First-principles data

When Cu3In [I4/mmm] is calculated with HSEsol, the electronic density of states near the Fermi level (within about 0.4 eV) is 0.222 states/eV per atom.
When a neutral Pt-on-Ag antisite in La3Pt7Ag2 [C2/m] (36-atom cell) is calculated with HSE06, the electronic density of states near the Fermi level (within about 0.4 eV) is 0.438 states/eV per atom.
We ran r²SCAN on a neutral Ti-on-Au antisite defect (Ti_Au) in tetragonal Ti3Ru2Au [P4/mmm] (24-atom cell) and found that its electronic density of states near the Fermi level (within about 0.4 eV) is 0.735 states/eV per atom.
We ran rVV10 on monoclinic Ge5Te6 [C2/m] and found that its electronic density of states near the Fermi level (within about 0.4 eV) is 0.490 states/eV per atom.